First-principles data

cubic Mg3MnIr2 [Fd-3m] by r2SCAN meta-GGA => EFG V_zz (Ir) -8.97 ×10²¹ V/m², iridium electric field gradient (EFG) asymmetry parameter 0.21, magnitude of the Ir quadrupole coupling constant 177 MHz, highest ν_NQR(Ir) 89.2 MHz
KY2OsO6 [P21/c] by r2SCAN meta-GGA => EFG V_zz (Os) -20.8 ×10²¹ V/m², osmium electric field gradient (EFG) asymmetry parameter 0.50, magnitude of the Os quadrupole coupling constant 433 MHz, highest ν_NQR(Os) 225 MHz
orthorhombic NiPt2B [Pnma] by r2SCAN meta-GGA => EFG V_zz (Ni) 1.52 ×10²¹ V/m², nickel electric field gradient (EFG) asymmetry parameter 0.18, magnitude of the Ni quadrupole coupling constant 5.94 MHz, highest ν_NQR(Ni) 2.98 MHz, EFG V_zz (Pt) -8.04 ×10²¹ V/m², platinum electric field gradient (EFG) asymmetry parameter 0.62
monoclinic La4AuAsTe2 [P2/m] by r2SCAN+rVV10 => EFG V_zz (Au) -18.9 ×10²¹ V/m², gold electric field gradient (EFG) asymmetry parameter 0.67, magnitude of the Au quadrupole coupling constant 249 MHz, highest ν_NQR(Au) 134 MHz
tetragonal LaPtGa2Si [I4mm] by r2SCAN meta-GGA => EFG V_zz (Pt) -5.62 ×10²¹ V/m², platinum electric field gradient (EFG) asymmetry parameter 0.00
tetragonal NiAuZn6 [P4/mmm] by r2SCAN meta-GGA => EFG V_zz (Au) 0.46 ×10²¹ V/m², gold electric field gradient (EFG) asymmetry parameter 0.00, magnitude of the Au quadrupole coupling constant 6.11 MHz, highest ν_NQR(Au) 3.05 MHz
tetragonal MgIrAl5 [P4/mmm] by r2SCAN meta-GGA => EFG V_zz (Ir) 14.8 ×10²¹ V/m², iridium electric field gradient (EFG) asymmetry parameter 0.00
HgMn(SeO4)2 [C2/m] by r2SCAN+U => EFG V_zz (Hg) -30.4 ×10²¹ V/m², mercury electric field gradient (EFG) asymmetry parameter 0.34, magnitude of the Hg quadrupole coupling constant 284 MHz, highest ν_NQR(Hg) 145 MHz
rhombohedral Sc4Pd2PtAu [R-3m] by r2SCAN meta-GGA => EFG V_zz (Au) -0.59 ×10²¹ V/m², gold electric field gradient (EFG) asymmetry parameter 0.00, magnitude of the Au quadrupole coupling constant 7.74 MHz, highest ν_NQR(Au) 3.87 MHz
tetragonal SrIr4P3 [P4/mmm] by r2SCAN meta-GGA => EFG V_zz (Ir) -7.40 ×10²¹ V/m², iridium electric field gradient (EFG) asymmetry parameter 0.56
tetragonal Ir2TaAl [P4/mmm] by r2SCAN meta-GGA => EFG V_zz (Ir) 3.67 ×10²¹ V/m², iridium electric field gradient (EFG) asymmetry parameter 0.00, magnitude of the Ir quadrupole coupling constant 72.5 MHz, highest ν_NQR(Ir) 36.2 MHz, EFG V_zz (Ta) -1.71 ×10²¹ V/m²
orthorhombic La2YPt [Pnma] by r2SCAN meta-GGA => EFG V_zz (Pt) 24.1 ×10²¹ V/m², platinum electric field gradient (EFG) asymmetry parameter 0.85
hexagonal Ca3Au2Pb3 [P-62m] by r2SCAN meta-GGA => EFG V_zz (Au) 32.4 ×10²¹ V/m², gold electric field gradient (EFG) asymmetry parameter 0.00
Sc2PtGe2 [P4/mbm] by r2SCAN meta-GGA => EFG V_zz (Pt) -13.7 ×10²¹ V/m², platinum electric field gradient (EFG) asymmetry parameter 0.00
tetragonal CaPt2B2C [I4/mmm] by r2SCAN meta-GGA => EFG V_zz (Pt) 31.2 ×10²¹ V/m², platinum electric field gradient (EFG) asymmetry parameter 0.00
trigonal RhIrPt [P3m1] by r2SCAN meta-GGA => EFG V_zz (Rh) 0.37 ×10²¹ V/m², EFG V_zz (Ir) 4.51 ×10²¹ V/m², iridium electric field gradient (EFG) asymmetry parameter 0.00, magnitude of the Ir quadrupole coupling constant 89.0 MHz, highest ν_NQR(Ir) 44.5 MHz
tetragonal VFe2Ir [P4/mmm] by r2SCAN meta-GGA => EFG V_zz (Ir) -9.04 ×10²¹ V/m², iridium electric field gradient (EFG) asymmetry parameter 0.00, magnitude of the Ir quadrupole coupling constant 178 MHz, highest ν_NQR(Ir) 89.1 MHz
wurtzite HgS by r2SCAN+rVV10 => EFG V_zz (Hg) 0.89 ×10²¹ V/m², mercury electric field gradient (EFG) asymmetry parameter 0.00, magnitude of the Hg quadrupole coupling constant 8.32 MHz, highest ν_NQR(Hg) 4.16 MHz
Nb3AuGa2 [Cmmm] by r2SCAN meta-GGA => EFG V_zz (Au) -29.0 ×10²¹ V/m², gold electric field gradient (EFG) asymmetry parameter 0.27, magnitude of the Au quadrupole coupling constant 383 MHz, highest ν_NQR(Au) 194 MHz
orthorhombic Rb4AuH3 [Pmmm] by r2SCAN+rVV10 => EFG V_zz (Au) -3.07 ×10²¹ V/m², gold electric field gradient (EFG) asymmetry parameter 0.50, magnitude of the Au quadrupole coupling constant 40.6 MHz, highest ν_NQR(Au) 21.1 MHz
monoclinic Hg2Mo2O7 [P2/c] by r2SCAN meta-GGA => EFG V_zz (Hg) -58.4 ×10²¹ V/m², mercury electric field gradient (EFG) asymmetry parameter 0.11, magnitude of the Hg quadrupole coupling constant 546 MHz, highest ν_NQR(Hg) 274 MHz
tetragonal La2Pt4AuGe3 [P-4m2] by r2SCAN meta-GGA => EFG V_zz (Au) 11.3 ×10²¹ V/m², gold electric field gradient (EFG) asymmetry parameter 0.00
V6IrAl [Amm2] by r2SCAN meta-GGA => EFG V_zz (Ir) -5.91 ×10²¹ V/m², iridium electric field gradient (EFG) asymmetry parameter 0.46, magnitude of the Ir quadrupole coupling constant 117 MHz, highest ν_NQR(Ir) 60.3 MHz
LaAu2Si2 [I4/mmm] by r2SCAN meta-GGA => EFG V_zz (La) -0.21 ×10²¹ V/m², magnitude of the La quadrupole coupling constant 1.06 MHz, highest ν_NQR(La) 0.227 MHz, EFG V_zz (Au) -12.3 ×10²¹ V/m², gold electric field gradient (EFG) asymmetry parameter 0.00